The reaction [C6H6N]* + GaMe3 → Me* + [C6H6N]GaMe2 (GaMe3 = trimethylgallium) at a full inhibitor layer of aniline (bound by aniline + OH* → C6H6N* + H2O; 4.2 per nm²), less one molecule per cell, on amorphous HfO2 with 6.7 OH per nm² (1.19 nm² cell) was studied in ωB97M-V//r2SCAN+rVV10 (remark: not checked against measurements; one patch of a glass that a learned potential made), where its ΔE, separated reactants → separated products equals 0.96 eV.
Within r2SCAN+rVV10, the reaction O-H* + CoCp(CO)2 → O-Co(CO)2* + CpH (CoCp(CO)2 = dicarbonyl(cyclopentadienyl)cobalt) at a full inhibitor layer of bis(dimethylamino)dimethylsilane (bound by SiMe2(NMe2)2 + H* → SiC4H12N* + C2H7N; 2.1 per nm²), less one molecule per cell, on amorphous SiO2 with 4.1 OH per nm² (1.45 nm² cell) (remark: one patch of a glass that a learned potential made; the reference layer relaxed to a lower form; the slab has a lower form) is found to have a transition-state Bader charge of the reacting O atom of -1.47 e, a transition-state Bader charge of the reacting H atom of 0.43 e, a transition-state Bader charge of the reacting Co atom of 0.81 e and a transition-state Bader charge of the reacting C atom of -0.16 e.
Within transition-state theory on optB88-vdW//r2SCAN+rVV10, the reaction HfCl4 → HfCl3* + Cl* at a full inhibitor layer of pyridine (bound by pyridine → C5H4N* + ½ H2; 4.5 per nm²) on clean TiN(100) surface (1.78 nm² cell, gas at 10 Pa) (remark: not checked against measurements; from a constrained structure, not a true saddle; other bonds change too; the inhibitors move aside, over an unknown barrier; the product can fall back, so it assumes a further step that takes 1 s; the top may be a constrained point on the way into the layer; the top may be too high; with estimated vibrations) is found to have a log10(net TOF / s⁻¹) at 150 °C, without competing reactions of -18.0.